Computed values

1. MoWO6 (P4mm), neutral Mo_{W}, 32-atom cell, from the pure elements: DFT-LDA (remark: doubtful: it includes the strain energy of another functional's geometry) defect formation energy 1.0 eV
2. Ge3Si3N8 (R3), neutral V_{N} (next to 3 Si), 28-atom cell, from the pure elements: GGA-PBEsol (remark: doubtful: it includes the strain energy of another functional's geometry) defect formation energy 5.3 eV
3. WMoN2 (P63/mmc), neutral Mo-on-W antisite, 32-atom cell, from the pure elements: SCAN (remark: doubtful: it includes the strain energy of another functional's geometry) defect formation energy -0.7 eV
4. InScN2 (R-3m), neutral V_{N} (next to 6 In), 32-atom cell, from the pure elements: DFT-LDA (remark: doubtful: it includes the strain energy of another functional's geometry) defect formation energy 1.9 eV
5. alpha-cristobalite SiO2 (P41212), neutral O vacancy, 24-atom cell, O-rich: PBEsol+D3(BJ) (remark: doubtful: it includes the strain energy of another functional's geometry) defect formation energy 5.1 eV
6. PbGeC2 (P3m1), neutral V_{Ge} (site 2 of 2), 32-atom cell, from the pure elements: GGA-PBEsol defect formation energy 5.9 eV
7. Mg4SiGe (P4/mmm), neutral V_{Ge}, 24-atom cell, from the pure elements: SevenNet-0 (machine-learned potential) defect formation energy 2.0 eV
8. barium iodide (P31m), neutral V_{I} (4-fold site), 27-atom cell, Ba-rich: GGA-PBE (remark: doubtful) defect formation energy 0.3 eV
9. Ge3Si5 (Pm), neutral Ge vacancy (site 1 of 3), 32-atom cell, Ge-rich: GGA-PBEsol (remark: doubtful: a label or description may not fit the structure that was computed) defect formation energy 2.8 eV
10. Au4LaRbO8 (I-4), neutral Au_{i}, 28-atom cell, from the pure elements: MACE-MPA-0 (machine-learned potential) defect formation energy 3.0 eV
11. Nb2CO (R-3m), neutral N_{i}, 28-atom cell, from the pure elements: r²SCAN (remark: doubtful: it includes the strain energy of another functional's geometry) defect formation energy 0.6 eV
12. cubic Laves phase V2Zr, neutral vanadium antisite on the Zr site, 24-atom cell, V-rich: SevenNet-0 (machine-learned potential) defect formation energy 0.6 eV